Formula & Space group & System & Method & Remark & Pair binding energy (positive when binding is favorable) [eV] \\
\hline
cubic molybdenum & Im-3m & B_i-H_i defect pair, pair at 2.41 Å in a cell of 108 lattice sites, bridged by 2 host atoms, 6 Mo in the first shell of B, 4 in that of H & RPBE on rescaled r2SCAN geometries & not checked against measurements & 0.050 \\
cubic copper & Fm-3m & substitutional Zn-F pair (both on Cu sites), 108-site supercell, pair separation 2.64 Å, lattice-site separation 2.53 Å, 2 common host neighbors & PBEsol on rescaled r2SCAN geometries & the same calculation in r2SCAN missed its lab check on indium's pairs in Cu and Ag & 0.090 \\